Simulation summary

r2SCAN gives Ba2In3Sn2 [C2/m] a volume per atom of 32 Å3/atom.

r2SCAN gives SrCu2Sn2 [P4/nmm] a volume per atom of 22 Å3/atom.

r2SCAN gives Mg2Zr [Cmcm, orthorhombic] a volume per atom of 23 Å3/atom.

r²SCAN+U predicts that Tl2PuCl6 [C2/m] has a volume per atom of 31 Å3/atom.